Computed values

## tetragonal Hf$_{4}$SnPbAs$_{6}$ (No. 121), biaxial ε$_{∥}$ = -0.8%, (100) plane
DFT-r2SCAN results
ΔE vs. the undeformed cell: 2.147 meV per atom
mean biaxial stress (tension positive): -2.185 GPa

## orthorhombic TiZr$_{2}$N (No. 71)
DFT-r2SCAN results
volume per atom: 16.9 Å3/atom